First-principles data

- MgO (Fm-3m), vacancy of Mg next to interstitial H, charge +1, spin 1, about Cs symmetry, nucleus: Mg with 6 O at 2.00 to 2.23 Å, 4.81 Å from the atom with the most spin: r²SCAN on HSE06 geometries (remark: HSE06, which gave the structure, may spread the hole too far; the isotropic part lacks core polarization) isotropic hyperfine constant a(²⁵Mg) 2.06 MHz, ²⁵Mg axial hyperfine parameter b (A∥ = a + 2b) -0.27 MHz